Computed values

Compound & Space group & Case & Theory & Remark & Mean transverse strain [%] \\
\hline
Mn$_3$Ta$_5$ & P4/mmm & uniaxial strain ∥ [001]: +0.75% & r2SCAN & - & -0.202 \\
ordered In$_{0.875}$Al$_{0.125}$Sb & Pmm2 & uniaxial strain ∥ [001]: -1.5% & r2SCAN & doubtful: the cell's symmetry or starting geometry may have kept it from a lower structure & 0.196 \\
AuBaMg & P$\bar{6}$2m & uniaxial strain ∥ [11$\bar{2}$0]: +1.5% & r2SCAN & - & -0.822 \\
Ga7N5P2 & I-4m2 & +2% uniaxial strain along [001] & r2SCAN & - & -0.643 \\